Calculations on MnTiO4 (No. 14) (+2% equibiaxial strain in (001), other strain components zero) with r2SCAN meta-GGA yield a net magnetization of 0.00 Bohr magnetons per atom.